Computed values

crystal; space group; case; theory; remark; result
MgS; P42/mnm; -1% biaxial strain in the (110) plane; hybrid DFT (HSE06); -; calculated energy gap 4.50 eV
MgCd2Zn5Te8; P3m1; -; DFT-PBEsol; -; frequency of the lowest Γ-point optical mode (negative values denote imaginary frequencies) 15.99 1/cm
GaAg2MgBa; Imm2; -; HISS; doubtful: it relaxed to a cell whose proportions differ from the given one's by over 8%; electronic density of states near the Fermi level (within about 0.2 eV) 0.463 states/eV per atom
MnCrCaP2; I-4m2; -; BLYP; -; magnetization M 0.59 μB/atom
Ga2Al3As5; Cm; at 1 GPa; DFT-PBEsol; -; calculated lowest direct bandgap 1.368 eV
BiSrBS4; C2/m; (100) biaxial strain, ε = +2.4%; DFT (r2SCAN); -; "cell length a 14.27 Å; b-axis lattice constant 6.349 Å; c lattice constant 7.774 Å; crystal density 4.213 g/cm^3; mean nearest-neighbour distance 2.189 Å; shortest B–neighbor distance in the first coordination shell 1.796 Å"
NaIF6; R-3; -; hybrid DFT (HSE06); doubtful: it relaxed to a cell whose proportions differ from the given one's by over 8%; frequency of the lowest Γ-point optical mode (negative values denote imaginary frequencies) 24.09 1/cm
normal spinel TiMg2O4; Fd-3m; -; DD-r2SCANH; -; calculated energy gap 7.67 eV
ZrTi5; P-62m; in the Ti5Ta lattice; SCAN+rVV10; -; electronic density of states near the Fermi level (within about 0.2 eV) 0.996 states/eV per atom
PdNb2; I4/mcm; (001) biaxial strain, ε = -2.4%; MACE-MPA-0 (machine-learned potential); -; cell volume per atom 17.2 Å³/atom
V6ZnSb; Pm-3; -; WC; -; electronic density of states near the Fermi level (within about 0.2 eV) 1.751 states/eV per atom
In3Ga5Sb8; P3m1; -; DFT (r2SCAN); -; ΔEf -0.20 eV atom⁻¹